Simulation summary

| Crystal | Symmetry | Theory | Remark | Energy of mixing from TiNbSe4 and TiTaSe4 in the C2/m structure [meV/atom] |
|---|---|---|---|---|
| ordered TiTa₀.₅Nb₀.₅Se₄ | Cm | r²SCAN-L | doubtful: it includes the strain energy of another functional's geometry | -1.119 |